Crystal	System	Functional	Remark	Result
the second transition state in the aqueous cleavage of the Si-Si bond of SiH2(OH)-SiH2BH3⁻ (a cluster model of boron-doped silicon) by F⁻	3 further explicit waters, etchant at 1 mol/L, associative path; at this point: Si-Si breaks and 2 H transfers	B3LYP-D4/C-PCM	continuum solvation is poor at so high a charge	Si-Si distance (bond to the leaving group) 3.547 Å; magnitude of the imaginary frequency 398 cm-1
the first transition state in the aqueous cleavage of the Si-Si bond of Si(SiH3)(OH)2-SiH3 (a cluster model of silicon) by F⁻ with NH4⁺	3 further explicit waters, etchant at 1 mol/L, its parts already together, associative path; at this point: Si-F forms	B3LYP-D4/C-PCM	-	Si-Si distance (bond to the leaving group) 2.344 Å; magnitude of the imaginary frequency 33 cm-1; Si-F distance (forming bond) 2.459 Å; angle between the forming bond and the bond to the leaving group 74 degrees
gaseous Si(SiH3)2	name: bis(silyl)silicon	ωB97X-D3(BJ)	-	Si-Si distance (center to ligand) 2.347 Å; Si-Si-Si angle (at the central atom) 87 degrees
the first transition state in the aqueous cleavage of the Si-Si bond of Si(OH)-Si under the dimer of a nine-atom cage cut from Si(100) and capped with H (a cluster model of silicon) by water	3 further explicit waters, in pure water, direct path with no adduct; at this point: Si-O forms, Si-Si breaks and H transfer	B3LYP-D4/C-PCM	-	Si-Si distance (bond to the leaving group) 3.223 Å; magnitude of the imaginary frequency 81 cm-1; Si-O distance (forming bond) 1.733 Å; angle between the forming bond and the bond to the leaving group 175 degrees
third transition state in the aqueous cleavage of the Si-Si bond of SiH(OH)-Si on an edge of a ten-atom cage cut from silicon and capped with H, as on a (100) face (a cluster model of silicon) by HF	3 further explicit waters, etchant at 1 mol/L, associative path; at this point: 2 H transfers	B3LYP-D4/C-PCM	-	Si-Si distance (bond to the leaving group) 4.204 Å; magnitude of the imaginary frequency 934 cm-1
second transition state in the aqueous oxidation of the Si-Si bond of Si(OH)2F-SiH3 (a cluster model of silicon) by HO2⁻	3 further explicit waters, etchant at 1 mol/L, multistep oxidation; at this point: Si-O forms, Si-Si breaks, O-O breaks and H transfer	B3LYP-D4/C-PCM	-	Si-Si distance (bond to the leaving group) 2.465 Å; magnitude of the imaginary frequency 473 cm-1
the third transition state in the aqueous cleavage of the Si-Si bond of Si(SiH3)F2-SiH3 (a cluster model of silicon) by HF	6 further explicit waters, etchant at 1 mol/L, associative path; at this point: 2 H transfers	B3LYP-D4/C-PCM	-	Si-Si distance (bond to the leaving group) 4.095 Å; magnitude of the imaginary frequency 650 cm-1
first transition state in the aqueous cleavage of the Si-Si bond of Si(BH3⁻)(SiH3)(OH)-SiH3 (a cluster model of silicon with boron) by HF2⁻	3 further explicit waters, etchant at 1 mol/L, direct path with no adduct; at this point: Si-F forms and Si-Si breaks	B3LYP-D4/C-PCM	continuum solvation is poor at so high a charge	Si-Si distance (bond to the leaving group) 3.176 Å; magnitude of the imaginary frequency 74 cm-1; Si-F distance (forming bond) 1.743 Å; angle between the forming bond and the bond to the leaving group 170 degrees
second transition state in the aqueous cleavage of the Si-Si bond of SiH2(OH)-SiH2BH3⁻ (a cluster model of boron-doped silicon) by OH⁻	3 further explicit waters, etchant at 1 mol/L, associative path; at this point: Si-Si breaks	B3LYP-D4/C-PCM	continuum solvation is poor at so high a charge	Si-Si distance (bond to the leaving group) 2.934 Å; magnitude of the imaginary frequency 183 cm-1
first transition state in the aqueous cleavage of the Si-Si bond of Si(SiH3)2(OH)-SiH3 (a cluster model of silicon) by HF	6 further explicit waters, etchant at 1 mol/L, associative path; at this point: Si-F forms	B3LYP-D4/C-PCM	-	Si-Si distance (bond to the leaving group) 2.402 Å; magnitude of the imaginary frequency 98 cm-1; Si-F distance (forming bond) 2.154 Å; angle between the forming bond and the bond to the leaving group 178 degrees
the transition state of the gas-phase oxidative addition Ir(acac)(CO)2 + Si2H6 → Ir(SiH3)2(acac)(CO)2	singlet path; acac: acetylacetonate	ωB97X-D3(BJ)	-	Si-Si distance (breaking bond) 2.45 Å; Si-Si Mayer bond order (breaking bond) 0.85; Ir-Si distance (shorter forming bond) 2.60 Å; Ir-Si Mayer bond order (shorter forming bond) 0.35; Ir-Si distance (longer forming bond) 2.86 Å; Ir-Si Mayer bond order (longer forming bond) 0.17
first intermediate in the aqueous cleavage of the Si-Si bond of SiH2F-SiH3 (a cluster model of silicon) by OH⁻	3 further explicit waters, etchant at 1 mol/L, associative path; at this point: adduct	B3LYP-D4/C-PCM	-	Si-Si distance (bond to the leaving group) 2.361 Å; Si-O distance (new bond) 1.807 Å; angle between the new bond and the bond to the leaving group 97 degrees